Calculated properties

With PBEsol, we obtain for the (11-20) surface plane of ZrHfB4 [P6/mmm] (7.9 Å film) a work function of 4.2 eV.

Calculations on a neutral Se-on-Te antisite (site 2 of 3) in Fe2Te3Se [Pm] (24-atom cell, from the pure elements) with LDA (remark: doubtful: it includes the strain energy of another functional's geometry) yield a defect formation energy of -0.1 eV.

With PBEsol, we obtain for Sb on the Cd site in Zn2SnCdTe4 [I-4] (1 in 4) (remark: doubtful) a net spin moment of the cell of 0.250 μB and a largest spin moment on one atom of 0.072 μB.

With HSE06, we obtain for the neutral N self-interstitial in Ga2In3N5 [Cm] (30-atom cell, from the pure elements) (remark: doubtful: it includes the strain energy of another functional's geometry) a defect formation energy of 3.5 eV.

With r²SCAN+rVV10, we obtain for the (111) surface plane of L12 Al3Ti (11.4 Å film) (remark: doubtful: it includes the strain energy of another functional's geometry) a surface energy of 1.3 J/m2.

With r²SCAN-L, we obtain for the neutral Y self-interstitial in NbTaY2Si2 [P-4m2] (24-atom cell) a density of states within about 0.4 eV of the Fermi level of 0.603 states/eV per atom.

With PBEsol, we obtain for a neutral H interstitial in In2Ni6N [P4/mmm] (36-atom cell, from the pure elements) a defect formation energy of -0.6 eV.

With r2SCAN, we obtain for Cu7Ag2 [R-3] a volume of 13 Å³/atom.